Si–O bond cleavage in Si(OH)F2-OSi(OH)3 (a cluster model of SiO2) by HF2⁻ in aqueous solution, 3 added explicit waters, c(etchant) = 1 mol/L, along the associative path / ωB97M-V/SMD//B3LYP-D4 (remark: this method missed its lab check) / electronic energy of INT3 (adduct) relative to the separated reactants -92.8 kJ/mol / electronic energy of the fourth saddle point (Si–O dissociation step) relative to the separated-reactant asymptote -89.3 kJ/mol / E_elec(PC) rel. to isolated reactants -108.7 kJ/mol
H3O⁺-mediated Si–C bond hydrolysis in SiF3–CH3 (low-k SiCOH cluster model) in aqueous solution, 3 added explicit waters, c(etchant) = 1 mol/L, along the associative path / ωB97M-V/SMD//B3LYP-D4 (remark: this method missed its lab check; probably too high, as the hydronium must stay beside the bond) / electronic energy of INT3 (adduct) relative to the separated reactants -3.7 kJ/mol / electronic energy of the fourth transition state relative to the separated reactants (Si-O forms, Si-C breaks and 3 H transfers) 122.1 kJ/mol / E_elec(PC) rel. to isolated reactants -77.1 kJ/mol
aqueous cleavage of the Si-O bond of Si(OSiH3)F2-OSiH3 (a cluster model of SiO2) by water (helped by acetic acid), 3 added explicit waters, c(etchant) = 1 mol/L, along the associative path / ωB97M-V/SMD//B3LYP-D4 (remark: this method missed its lab check) / electronic energy of INT3 (adduct) relative to the separated reactants -29.7 kJ/mol / electronic energy of the fourth saddle point (Si–O dissociation step) relative to the separated-reactant asymptote -23.4 kJ/mol / E_elec(PC) rel. to isolated reactants -32.0 kJ/mol
the aqueous cleavage of the Si-N bond of Si(NH2)F2-NHSiH3 (a cluster model of silicon nitride) by HF, 3 further explicit waters, etchant at 1 mol/L, associative path / ωB97M-V/SMD//B3LYP-D4 (remark: this method missed its lab check) / electronic energy of INT3 (adduct) relative to the separated reactants -160.3 kJ/mol / electronic energy of the fourth saddle point (Si–N dissociation step) relative to the separated-reactant asymptote -121.5 kJ/mol / E_elec(PC) rel. to isolated reactants -139.4 kJ/mol
Si–O bond cleavage in Si(OH)F2-OSiH3 (a cluster model of SiO2) by H2F3⁻ in aqueous solution, 3 added explicit waters, c(etchant) = 1 mol/L, along the associative path / ωB97M-V/SMD//B3LYP-D4 (remark: this method missed its lab check) / electronic energy of INT3 (adduct) relative to the separated reactants -109.2 kJ/mol / ΔE_el(TS4, H transfer) vs. separated reactants -108.6 kJ/mol / electronic energy of the fourth intermediate (an adduct) with respect to the isolated reactants -108.8 kJ/mol / electronic energy of the fifth transition state relative to the separated reactants (Si-O breaks and H transfer) -73.6 kJ/mol / E_elec(PC) rel. to isolated reactants -136.6 kJ/mol
reaction of H3PO4 with Zr(OH)3–OZr(OH)3 (model compound for ZrO2) that cleaves the Zr–O linkage in aqueous solution, 3 additional explicit H₂O, etchant at 1 mol L⁻¹, path starting with binding of the new group at the metal center / ωB97M-V/SMD//B3LYP-D4 (remark: this method missed its lab check; includes the metal's uptake of water; the metal may hold too few waters; forms with a further bridge, which can be much lower, were left out) / electronic energy of the third intermediate relative to the separated reactants (with the bond whole and a new group other than water on the metal) -189.1 kJ/mol / electronic energy of the fourth intermediate relative to the separated reactants (with the bond whole and a new group other than water on the metal) -214.5 kJ/mol / electronic energy ΔE of transition state 5 (Zr–O scission) with respect to the free reactants -144.3 kJ/mol / E_elec(PC) rel. to isolated reactants -172.0 kJ/mol
the aqueous cleavage of the Si-O bond of Si(OSiH3)3-OH (a cluster model of SiO2) by NH3, 3 further explicit waters, etchant at 1 mol/L, associative path / ωB97M-V/SMD//B3LYP-D4 (remark: this method missed its lab check) / electronic energy of INT3 (adduct) relative to the separated reactants -15.6 kJ/mol / electronic energy of the fourth saddle point (Si–O dissociation step) relative to the separated-reactant asymptote -7.2 kJ/mol
aqueous cleavage of the Si-O bond of SiF3-OSO2OH (a cluster model of SiO2 in sulfuric acid) by F⁻, 3 added explicit waters, c(etchant) = 1 mol/L, along the associative path / ωB97M-V/SMD//B3LYP-D4 (remark: this method missed its lab check) / electronic energy of INT3 (adduct) relative to the separated reactants -195.0 kJ/mol / electronic energy of the fourth saddle point (Si–O dissociation step) relative to the separated-reactant asymptote -194.9 kJ/mol / E_elec(PC) rel. to isolated reactants -229.1 kJ/mol
Si-N bond breaking by H2O (H2SO4-assisted, aqueous, Si3N4 cluster model SiF3-N(SiH3)2), explicit solvation by 3 extra waters, 1 molar etchant in preassociated form, associative channel / ωB97M-V/SMD//B3LYP-D4 (remark: this method missed its lab check) / electronic energy of INT3 (adduct) relative to the separated reactants -76.7 kJ/mol / electronic energy of the fourth transition state relative to the separated reactants (Si-O breaks and 2 H transfers) -25.9 kJ/mol / electronic energy of the fourth intermediate (an adduct) with respect to the isolated reactants -62.1 kJ/mol / electronic energy ΔE of transition state 5 (Si–N scission) with respect to the free reactants -41.5 kJ/mol / E_elec(PC) rel. to isolated reactants -85.1 kJ/mol
the aqueous cleavage of the B-N bond of B(NH2)(OH)-NHB(NH2)2 (a cluster model of boron nitride) by acid hydrolysis with H3O⁺, 3 further explicit waters, etchant at 1 mol/L, associative path / ωB97M-V/SMD//B3LYP-D4 (remark: this method missed its lab check) / electronic energy of INT3 (adduct) relative to the separated reactants -129.1 kJ/mol / electronic energy of the fourth saddle point (B–N dissociation step) relative to the separated-reactant asymptote -90.1 kJ/mol / E_elec(PC) rel. to isolated reactants -107.4 kJ/mol
H3PO4-assisted aqueous reaction of H2O with the ring cluster Si(NH2)2NH(SiH2NH) (a model of silicon nitride) that breaks the Si–N bond of Si(NH2)2-NH, 3 added explicit waters, c(etchant) = 1 mol/L, along the associative path / ωB97M-V/SMD//B3LYP-D4 (remark: this method missed its lab check) / electronic energy of INT3 (adduct) relative to the separated reactants -153.8 kJ/mol / electronic energy of the fourth transition state relative to the separated reactants (Si-O forms and H transfer) -118.6 kJ/mol / electronic energy of the fourth intermediate (an adduct) with respect to the isolated reactants -199.5 kJ/mol / electronic energy ΔE of transition state 5 (Si–O scission) with respect to the free reactants -108.3 kJ/mol / ΔE_el(INT5, adduct) vs. separated reactants -161.7 kJ/mol / electronic energy of the sixth transition state relative to the separated reactants (Si-N breaks) -149.1 kJ/mol
reaction of H3PO4 with Y(OH)F(H2O)–OY(OH)2(H2O) (model compound for Y2O3) that cleaves the Y–O linkage in aqueous solution, 3 additional explicit H₂O, etchant at 1 mol L⁻¹, path starting with binding of the new group at the metal center / ωB97M-V/SMD//B3LYP-D4 (remark: this method missed its lab check; includes the metal's uptake of water; the metal may hold too few waters; forms with a further bridge, which can be much lower, were left out) / electronic energy of the third intermediate relative to the separated reactants (with the bond whole and a new group other than water on the metal) -252.6 kJ/mol / E_elec(PC) rel. to isolated reactants -244.1 kJ/mol
the aqueous cleavage of the Si-O bond of Si(OSiH3)F2-OSiH3 (a cluster model of SiO2) by H2PO4⁻, 3 further explicit waters, etchant at 1 mol/L, associative path / ωB97M-V/SMD//B3LYP-D4 (remark: this method missed its lab check) / electronic energy of INT3 (adduct) relative to the separated reactants -41.0 kJ/mol / ΔE_el(TS4, H transfer) vs. separated reactants -37.4 kJ/mol / electronic energy of the fourth intermediate (an adduct) with respect to the isolated reactants -42.1 kJ/mol / electronic energy ΔE of transition state 5 (Si–O scission) with respect to the free reactants -31.8 kJ/mol / E_elec(PC) rel. to isolated reactants -56.0 kJ/mol
H3O⁺-promoted hydrolysis of the Si–N bond of the Si3N4 model cluster Si(NH2)2F-NHSiH3 in water, 6 added explicit waters, c(etchant) = 1 mol/L, along the associative path / ωB97M-V/SMD//B3LYP-D4 (remark: this method missed its lab check) / electronic energy of INT3 (adduct) relative to the separated reactants -147.3 kJ/mol / electronic energy of the fourth transition state relative to the separated reactants (Si-O forms) -126.0 kJ/mol / electronic energy of the fourth intermediate (an adduct) with respect to the isolated reactants -139.8 kJ/mol / electronic energy of the fifth transition state relative to the separated reactants (H transfer) -127.0 kJ/mol / ΔE_el(INT5, adduct) vs. separated reactants -131.1 kJ/mol / electronic energy of the sixth transition state relative to the separated reactants (2 H transfers) -117.5 kJ/mol
hydrolytic cleavage of the silicon–oxygen bond of the SiO2 model compound SiF3-OSiH3 by H3O⁺ in aqueous acid, 3 added explicit waters, c(etchant) = 1 mol/L, along the associative path / ωB97M-V/SMD//B3LYP-D4 (remark: this method missed its lab check; probably too high, as the hydronium must stay beside the bond) / electronic energy of INT3 (adduct) relative to the separated reactants -10.4 kJ/mol / electronic energy of the fourth saddle point (Si–O dissociation step) relative to the separated-reactant asymptote -2.1 kJ/mol / E_elec(PC) rel. to isolated reactants -8.5 kJ/mol
H3O⁺-promoted hydrolysis of the Si–N bond of the Si3N4 model cluster Si(NHSiH3)(OH)2-NHSiH3 in water, 3 added explicit waters, c(etchant) = 1 mol/L, along the associative path / ωB97M-V/SMD//B3LYP-D4 (remark: this method missed its lab check) / electronic energy of INT3 (adduct) relative to the separated reactants -93.5 kJ/mol / E_elec(PC) rel. to isolated reactants -102.8 kJ/mol
Si-O scission by H3PO4(aq) in Si(OH)3-OSn(OH)3 (Sn silicate cluster), 3 added explicit waters, c(etchant) = 1 mol/L, along the associative path / ωB97M-V/SMD//B3LYP-D4 (remark: this method missed its lab check; includes the metal's uptake of water; the metal may hold too few waters; forms with a further bridge, which can be much lower, were left out) / electronic energy of INT3 (adduct) relative to the separated reactants -91.2 kJ/mol / ΔE_el(TS4, H transfer) vs. separated reactants -85.5 kJ/mol / electronic energy of the fourth intermediate (an adduct) with respect to the isolated reactants -92.9 kJ/mol / electronic energy ΔE of transition state 5 (Si–O scission) with respect to the free reactants -83.7 kJ/mol / E_elec(PC) rel. to isolated reactants -115.9 kJ/mol
H2SO4-mediated Si–N bond cleavage in the Si(NH2)3-NHSiH3 cluster model of SiN_x in water, explicit solvation by 3 extra waters, 1 molar etchant in preassociated form, associative channel / ωB97M-V/SMD//B3LYP-D4 (remark: this method missed its lab check) / electronic energy of INT3 (adduct) relative to the separated reactants -192.4 kJ/mol / electronic energy of the fourth transition state relative to the separated reactants (Si-O forms) -160.5 kJ/mol / electronic energy of the fourth intermediate (an adduct) with respect to the isolated reactants -219.9 kJ/mol / electronic energy of the fifth transition state relative to the separated reactants (H transfer) -166.4 kJ/mol / ΔE_el(INT5, adduct) vs. separated reactants -168.5 kJ/mol / electronic energy of the sixth transition state relative to the separated reactants (H transfer) -160.4 kJ/mol
water-induced splitting of the Si–N linkage of Si(NH2)F2-NH2 (a molecular model of silicon nitride) in aqueous media, associative pathway in pure water, 3 extra explicit H2O / ωB97M-V/SMD//B3LYP-D4 (remark: this method missed its lab check) / electronic energy of INT3 (adduct) relative to the separated reactants -95.3 kJ/mol / electronic energy of the fourth saddle point (Si–N dissociation step) relative to the separated-reactant asymptote -52.7 kJ/mol / E_elec(PC) rel. to isolated reactants -127.8 kJ/mol
Si–Ge bond cleavage in SiHF2-GeH3 (a cluster model of SiGe) by HF2⁻ in aqueous solution, 3 added explicit waters, c(etchant) = 1 mol/L, along the associative path / ωB97M-V/SMD//B3LYP-D4 (remark: this method missed its lab check) / electronic energy of the third intermediate relative to the separated reactants (with the bond broken and a new group on the center) -64.1 kJ/mol / ΔE_el(TS4, H transfer) vs. separated reactants -63.1 kJ/mol / E_elec(PC) rel. to isolated reactants -183.6 kJ/mol
H3PO4-mediated Si–O bond hydrolysis in Si(OH)3–OSiH3 (SiO2 cluster model) in water, 3 added explicit waters, c(etchant) = 1 mol/L, along the associative path / ωB97M-V/SMD//B3LYP-D4 (remark: this method missed its lab check) / electronic energy of INT3 (adduct) relative to the separated reactants 4.2 kJ/mol / electronic energy of the fourth saddle point (Si–O dissociation step) relative to the separated-reactant asymptote 7.5 kJ/mol / E_elec(PC) rel. to isolated reactants -34.0 kJ/mol
hydrolytic cleavage of the silicon–tin bond of the SiGeSn model compound Si(OH)3-SnH3 by H2O in an aqueous medium, associative pathway in pure water, 3 extra explicit H2O / ωB97M-V/SMD//B3LYP-D4 (remark: this method missed its lab check) / electronic energy of the third intermediate relative to the separated reactants (with the bond broken and a new group on the center) -7.9 kJ/mol / electronic energy of the fourth transition state relative to the separated reactants (Si-O breaks and H transfer) 2.5 kJ/mol / electronic energy of the fourth intermediate relative to the separated reactants (with the bond broken and a new group on the center) -38.9 kJ/mol / electronic energy of the fifth transition state relative to the separated reactants (H transfer) -13.3 kJ/mol / E_elec(PC) rel. to isolated reactants -124.1 kJ/mol
the aqueous cleavage of the Si-N bond of Si(NH2)(OH)2-NHSiH3 (a cluster model of silicon nitride) by OH⁻, 3 further explicit waters, etchant at 1 mol/L, associative path / ωB97M-V/SMD//B3LYP-D4 (remark: this method missed its lab check) / electronic energy of INT3 (adduct) relative to the separated reactants -79.8 kJ/mol / ΔE_el(TS4, H transfer) vs. separated reactants -36.1 kJ/mol / electronic energy of the fourth intermediate (an adduct) with respect to the isolated reactants -44.5 kJ/mol / electronic energy of the fifth transition state relative to the separated reactants (Si-N breaks and H transfer) -42.7 kJ/mol / E_elec(PC) rel. to isolated reactants -102.6 kJ/mol
the aqueous cleavage of the Si-O bond of SiF3-OGe(OH)3 (a cluster model of SiGe's oxide) by OH⁻, 3 further explicit waters, etchant at 1 mol/L, associative path / ωB97M-V/SMD//B3LYP-D4 (remark: this method missed its lab check) / electronic energy of INT3 (adduct) relative to the separated reactants -134.6 kJ/mol / E_elec(PC) rel. to isolated reactants -171.7 kJ/mol